Simulation summary

Task: estimate the LDA on r2SCAN+rVV10 geometries result for a Pca2_1 Hf<sub>0.5</sub>Zr<sub>0.5</sub>O<sub>2</sub> (111) slab in vacuum (2 cation layers) (P<sub>s</sub> along c, interleaved Hf and Zr atomic layers, double-sided H<sub>2</sub>O adsorption, 4 per side per 45 Å² cell) (remark: the same calculation in r2SCAN+rVV10 missed its lab check; includes the effect of the field from its faces' net charge).
Answer: integral adsorption energy per H<sub>2</sub>O, starting from the uncovered film (negative for exothermic uptake) -1.525 eV

Task: estimate the one-shot HSE06 on r2SCAN+rVV10 orbitals and geometries result for a Pca2_1 ZrO<sub>2</sub> (001) slab in vacuum (6 cation layers) (polar c axis, NH<sub>2</sub>⁻ groups added to the positive face and H⁺ ions to the negative face, 1 of each per 27 Å² surface cell) (remark: not checked against measurements; rough, as the bare film leaves this phase).
Answer: ΔE<sub>rxn</sub> per pair of charges added to the faces (clean-slab reference, NH<sub>3</sub> consumed, exothermic if negative) -0.410 eV

Q: What does LDA on r2SCAN+rVV10 geometries give for a Pca2_1 HfO<sub>2</sub> (001) slab in vacuum (4 cation layers) (polar along c, each face carrying 2 H<sub>2</sub>O per 26 Å² cell, with 1 H⁺ fewer on the positive face and 1 more on the negative face) (remark: not checked against measurements; rough, as the bare film leaves this phase)?
A: The ΔE per cell for H<sub>2</sub>O uptake by the bare film (ΔE < 0 is favorable) is -8.633 eV.